{"compound": "monoclinic Cr2Nb2V2Ti", "space_group": "C2/m", "method": "mBEEF", "remark": "doubtful: it includes the strain energy of another functional's geometry", "Ti3Nb2Cr2–V3Nb2Cr2 mixing energy (C2/m endmembers as reference) [meV per atom]": -10.96}